When SrSi<sub>2</sub> (space group #166) is calculated with r2SCAN, the N(E) within ~0.4 eV of E<sub>F</sub> is 0.159 states/eV per atom.

We ran r2SCAN on W<sub>Zr</sub> (site 1 of 2) in ordered Hf<sub>0.2</sub>Zr<sub>0.8</sub>C (space group #12) (substitution level 1/12) and found that its cell length a is 5.717 Å, its b lattice parameter is 3.300 Å, its length of lattice vector c is 13.61 Å, its average distance from the dopant site to its 6 nearest neighbors is 2.246 Å and its change in average atomic volume is -1.852 %.

When In<sub>Al</sub> (site 2 of 4) in NiCu<sub>5</sub>Al<sub>4</sub> (space group #156) (dopant: In, 25%) is calculated with PBEsol (remark: doubtful), the total magnetic moment per cell is 0.198 μB and the maximum local spin moment is 0.200 μB.

We ran r2SCAN on RhPd<sub>4</sub>(10-11) surface (space group #166) (7.1 Å slab) and found that its E<sub>surf</sub> is 1.9 J/m^2.

When a sheet of TaMo2S3Se3 (space group Cm) (1 layer) is calculated with HSE06+D3(BJ) (remark: doubtful: it includes the strain energy of another functional's geometry), the E<sub>form</sub> is -0.8 eV per atom.

When neutral Li<sub>i</sub> in Mn<sub>2</sub>CrGeS<sub>6</sub> (space group #146) (30-atom simulation cell) is calculated with PBEsol, the N(E) within ~0.4 eV of E<sub>F</sub> is 0.555 states/eV per atom, the DOS spin polarization near E<sub>F</sub> is -60.60 %, the total magnetic moment per cell is 17.07 μB and the maximum local spin moment is 2.384 μB.

We ran r2SCAN on TaPt(110) surface (space group #123) (13.8 Å slab) and found that its N(E) within ~0.2 eV of E<sub>F</sub> is 0.725 states/eV per atom.

When a neutral Zn vacancy in Sr2AgZn (space group P4/mmm) (32-atom cell, from the pure elements) is calculated with r2SCAN+SOC (remark: doubtful: it includes the strain energy of another functional's geometry), the E<sub>form</sub> is 0.5 eV.

When a neutral Mo-on-W antisite (site 2 of 2) in W3MoSi8 (space group P4/mmm) (48-atom cell, from the pure elements) is calculated with PBEsol, the E<sub>form</sub> is -0.5 eV.

We ran r2SCAN on LaNi<sub>3</sub>Zn<sub>2</sub>(110) surface (space group #63) (6.1 Å slab) and found that its N(E) within ~0.2 eV of E<sub>F</sub> is 0.661 states/eV per atom.

When neutral v<sub>Sc</sub> in scheelite-type ScVO<sub>4</sub> (24-atom simulation cell) is calculated with r2SCAN, the total magnetic moment per cell is 3 μB and the maximum local spin moment is 0.468 μB.

We ran optPBE-vdW on YbZnSn (space group P63mc) (remark: doubtful: it includes the strain energy of another functional's geometry) and found that its E<sub>form</sub> is -0.6 eV per atom.